First-principles data

compound & space group & theory & result \\
\hline
In2BPAs2 & I-4m2 & PET-OMat-S+D3(BJ) (machine-learned potential) & V/N 22.0 Å3/atom \\
Ni3Cu3Sb2 & Pmm2 & PET-OMat-S (machine-learned potential) & VRH shear modulus G 37.67 GPa; VRH-averaged elastic modulus E 103.2 GPa; VRH Poisson's ratio 0.370; polycrystalline longitudinal sound velocity 4.440 km s⁻¹; shear sound speed (polycrystalline) 2.018 km s⁻¹; Debye temperature from elastic constants 283.1 K \\